DFT results

With r²SCAN-L, we obtain for Sb substituting for Hg (Sb_Hg) in coloradoite (mercuric telluride) (12.5% Sb) a reflectivity at 589 nm of 37.08 %, a n at 589 nm of 3.204, an optical constant k at λ = 589 nm of 1.642, a n at 193 nm of 1.236 and an optical constant k at λ = 193 nm of 1.904.

With MN15-L, we obtain for AgAsSe (Pnma) a reflectivity at 589 nm of 31.16 %, an optical constant k at λ = 589 nm of 0.815, a n at 193 nm of 2.032 and an optical constant k at λ = 193 nm of 1.558.

With DFT-LDA, we obtain for Zr2SeS (Pc) a reflectivity at 589 nm of 47.40 %, a n at 589 nm of 3.268 and an optical constant k at λ = 589 nm of 2.576.

With mBEEF, we obtain for Ta substituting for Y (Ta_Y) in AlB2-type yttrium diboride (1 in 8) a reflectivity at 589 nm of 34.24 %, a n at 589 nm of 2.897, an optical constant k at λ = 589 nm of 1.560, a n at 193 nm of 2.208 and an optical constant k at λ = 193 nm of 1.542.

Calculations on orthorhombic ordered MgSc2Sn0.5Si1.5 (Amm2) with SCAN+rVV10 yield a reflectivity at 589 nm of 53.29 %, a n at 589 nm of 3.216, an optical constant k at λ = 589 nm of 3.125, a n at 193 nm of 1.358 and an optical constant k at λ = 193 nm of 2.394.

Calculations on Ca6CoNiMn2O12 (R32) with r2SCAN meta-GGA (remark: not the ground state) yield a reflectivity at 589 nm of 18.33 %, a n at 589 nm of 2.496, an optical constant k at λ = 589 nm of 0.050, a n at 193 nm of 1.968 and an optical constant k at λ = 193 nm of 0.909.

With r2SCAN meta-GGA, we obtain for HfCo2Ni2Ga3 (P-4m2) a reflectivity at 589 nm of 46.90 %, a n at 589 nm of 3.313, an optical constant k at λ = 589 nm of 2.521, a n at 193 nm of 1.730 and an optical constant k at λ = 193 nm of 2.335.

With v2-sregTM, we obtain for monoclinic Cd2Hg4S3Se3 (Cm) a reflectivity at 589 nm of 27.77 %, a n at 589 nm of 3.016, an optical constant k at λ = 589 nm of 0.757, a n at 193 nm of 2.047 and an optical constant k at λ = 193 nm of 1.433.

With r2SCAN meta-GGA, we obtain for a Be substitutional (Be_Ge) in hexagonal-diamond germanium (P6_3/mmc) (25% Be) a reflectivity at 589 nm of 51.56 %, a n at 589 nm of 0.900, an optical constant k at λ = 589 nm of 1.955, a n at 193 nm of 1.186 and an optical constant k at λ = 193 nm of 2.409.

Calculations on orthorhombic ordered Al1.5In0.5Cu (Fmm2) with DFT (PBEsol) yield a reflectivity at 589 nm of 76.33 %, a n at 589 nm of 3.034, an optical constant k at λ = 589 nm of 5.915, a n at 193 nm of 0.495 and an optical constant k at λ = 193 nm of 2.086.

Calculations on tetragonal Zr3Fe2Cu (P4/mmm) with DFT-LDA yield a reflectivity at 589 nm of 58.88 %, a n at 589 nm of 3.511, an optical constant k at λ = 589 nm of 3.716, a n at 193 nm of 1.049 and an optical constant k at λ = 193 nm of 2.448.

With LAK, we obtain for cubic Li2RhAl (F-43m) a reflectivity at 589 nm of 67.49 %, a n at 589 nm of 1.765, a n at 193 nm of 1.126 and an optical constant k at λ = 193 nm of 1.170.

With WC, we obtain for SrAu4In (F-43m) a reflectivity at 589 nm of 67.81 %, a n at 589 nm of 1.800, an optical constant k at λ = 589 nm of 3.811, a n at 193 nm of 1.189 and an optical constant k at λ = 193 nm of 1.479.

With DFT (PBEsol), we obtain for tetragonal Zr8Ga2BC (P422) a reflectivity at 589 nm of 54.99 %, a n at 589 nm of 2.562, an optical constant k at λ = 589 nm of 3.175, a n at 193 nm of 1.846 and an optical constant k at λ = 193 nm of 2.574.

With DFT (PBEsol), we obtain for monoclinic ordered PbSnSe0.5Te0.25S1.25 (Pm) a reflectivity at 589 nm of 58.78 %, a n at 589 nm of 5.292, an optical constant k at λ = 589 nm of 3.429, a n at 193 nm of 1.085 and an optical constant k at λ = 193 nm of 1.599.

Calculations on orthorhombic Tl3AgH4 (Imm2) with DFT (PBEsol) yield a reflectivity at 589 nm of 53.32 %, a n at 589 nm of 4.215, an optical constant k at λ = 589 nm of 2.987, a n at 193 nm of 0.927 and an optical constant k at λ = 193 nm of 1.770.

With r2SCAN meta-GGA, we obtain for tetragonal TiNiCo2Al10 (I4/mmm) a reflectivity at 589 nm of 47.86 %, a n at 589 nm of 3.467, an optical constant k at λ = 589 nm of 2.578, a n at 193 nm of 1.115 and an optical constant k at λ = 193 nm of 2.645.

Calculations on karelianite (vanadium(III) oxide) with DFT (PBEsol) (remark: doubtful) yield a reflectivity at 589 nm of 51.01 %, a n at 589 nm of 2.224, an optical constant k at λ = 589 nm of 2.787, a n at 193 nm of 2.357 and an optical constant k at λ = 193 nm of 1.097.

With r2SCAN meta-GGA, we obtain for triclinic InGaB2As3Sb (P1) a reflectivity at 589 nm of 37.91 %, a n at 589 nm of 4.112, an optical constant k at λ = 589 nm of 0.596, a n at 193 nm of 1.318 and an optical constant k at λ = 193 nm of 2.749.

With HSE06+BSE, we obtain for orthorhombic YGa2ScN4 (Pmm2) a reflectivity at 589 nm of 19.93 % and a n at 589 nm of 2.613.

With DFT (PBEsol), we obtain for monoclinic ordered Ag2Te0.5Se1.5S (Cm) a reflectivity at 589 nm of 58.21 %, a n at 589 nm of 2.646, an optical constant k at λ = 589 nm of 3.469, a n at 193 nm of 1.185 and an optical constant k at λ = 193 nm of 1.653.

Calculations on rhombohedral ordered Ta1.5Nb1.5Pt (R32) with DFT (PBEsol) yield a reflectivity at 589 nm of 63.74 %, a n at 589 nm of 4.169, an optical constant k at λ = 589 nm of 4.391, a n at 193 nm of 1.951 and an optical constant k at λ = 193 nm of 2.770.

Calculations on Cu substituting for Zn (site 2 of 2) in MgZn7O8 (I-4m2) (1 in 14) with DFT (PBEsol) yield a reflectivity at 589 nm of 12.80 %, a n at 589 nm of 2.015, an optical constant k at λ = 589 nm of 0.390, a n at 193 nm of 2.000 and an optical constant k at λ = 193 nm of 0.581.

Calculations on tetragonal La2Pt2In (P4/mbm) with SCAN yield a reflectivity at 589 nm of 48.39 %, a n at 589 nm of 2.646, an optical constant k at λ = 589 nm of 2.686, a n at 193 nm of 1.437 and an optical constant k at λ = 193 nm of 2.140.